formula & symmetry & system & functional & remark & result \\
\hline
ScIn(BO3)2 & R-3 & indium monovacancy (VIn) & r2SCAN with HSE06 band edges & further charges may be stable & ε(-2/-3) − Ev 2.23 eV; Ec − ε(-2/-3) 3.75 eV \\
LaYZn2As2O2 & P4mm & magnesium-for-lanthanum substitution (MgLa) & HSE06 & - & ε(0/-1) − Ev 0.01 eV; Ec − ε(0/-1) 1.56 eV \\